Computed values

* tetragonal CaRh2Ge2 (I4/mmm, no. 139): r2SCAN-L formation energy -0.79 eV per atom
* trigonal BGa3Al4N8 (P3m1, no. 156): rSCAN (remark: doubtful: it includes the strain energy of another functional's geometry) formation energy -1.06 eV per atom
* orthorhombic ordered CaHf0.5Zr1.5Ir2 (C222, no. 21): AM05 (remark: doubtful: it includes the strain energy of another functional's geometry) formation energy -0.61 eV per atom
* rhombohedral Hf2VMo2 (R-3m, no. 166): DFT-r2SCAN formation energy 0.07 eV per atom
* monoclinic KLaTi2O6 (C2/m, no. 12): DFT-HSE06 formation energy -3.14 eV per atom
* tetragonal LiCdPO4 (I-4, no. 82): WC formation energy -2.03 eV per atom
* orthorhombic Ag2GeS3 (Cmc2_1, no. 36): SevenNet-0 (machine-learned potential) formation energy -0.24 eV per atom; vs experiment: formation enthalpy = -198 kJ/mol (298 K, EMF)
* cubic Rb2CaZnF6 (Fm-3m, no. 225): PBEsol+D3 formation energy -3.07 eV per atom
* orthorhombic BeMg2O3 (Imm2, no. 44): RPA@r2SCAN formation energy -2.87 eV per atom
* monoclinic Ag2PbSiS2Se2 (C2, no. 5): DFT-HSE06 formation energy -0.47 eV per atom
* orthorhombic Cu2SiTe3 (Imm2, no. 44): MS1 (remark: doubtful: it includes the strain energy of another functional's geometry) formation energy -0.05 eV per atom
* cubic Ba4O3 (P-43m, no. 215): r2SCAN+D3(BJ) formation energy -2.30 eV per atom
* hexagonal YHfCu4Al2 (P-6m2, no. 187): DFT-r2SCAN formation energy -0.39 eV per atom
* tetragonal MnFe3Ag2Al6 (I4mm, no. 107): PET-OMat-S (machine-learned potential) formation energy -0.25 eV per atom
* monoclinic ordered Mg0.5Cd0.5S0.25Te0.75 (Cm, no. 8): WC formation energy -0.66 eV per atom
* orthorhombic TaIrNi (Imm2, no. 44): DFT-HSE06 formation energy -0.52 eV per atom
* tetragonal Cu2ZnBr4 (I-42m, no. 121): SCAN+rVV10 formation energy -0.74 eV per atom
* rhombohedral ordered GaTe0.5S0.5 (R3m, no. 160): DFT-r2SCAN formation energy -0.25 eV per atom
* Fr2MgZnI6 (P-3m1): PET-MAD-S 1.6+D3(BJ) (machine-learned potential) formation energy -1.52 eV per atom
* HfGeSe4 (I41/a): SevenNet-l3i5 (machine-learned potential) formation energy -0.65 eV per atom
* tetragonal LaAu2B2C (I4/mmm, no. 139): MACE-MPA-0 (machine-learned potential) formation energy -0.25 eV per atom
* hexagonal Mo4AuC2As (P-6m2, no. 187): DFT-PBEsol formation energy -0.08 eV per atom
* tetragonal IrAgCu6 (P4/mmm, no. 123): MS-B86bl (remark: doubtful: it includes the strain energy of another functional's geometry) formation energy 0.10 eV per atom
* rhombohedral ScInSb2Te6 (R3m, no. 160): DFT (LDA) formation energy -0.43 eV per atom
* hexagonal LaSeF (P6_3/mmc, no. 194): DFT-PBEsol formation energy -3.02 eV per atom
* monoclinic Li2SiSe3 (Cc, no. 9): r2SCAN+D3(BJ)-ATM (remark: doubtful: it includes the strain energy of another functional's geometry) formation energy -1.01 eV per atom
* orthorhombic VMo (Cmmm, no. 65): DFT-HSE06 (remark: doubtful: it includes the strain energy of another functional's geometry) formation energy -0.12 eV per atom
* tetragonal ordered PbSe0.8Te0.2 (I4/mmm, no. 139): DFT-PBEsol formation energy -0.49 eV per atom
* Hf4CO (P2/m): WC formation energy -1.31 eV per atom
* tetragonal RhCu2In (I-4m2, no. 119): DFT (LDA) formation energy -0.12 eV per atom
* hexagonal ZrPtIn (P-62m, no. 189): DFT-HSE06 formation energy -0.98 eV per atom
* trigonal LuZr3In2 (P-3m1, no. 164): r2SCAN-L formation energy -0.25 eV per atom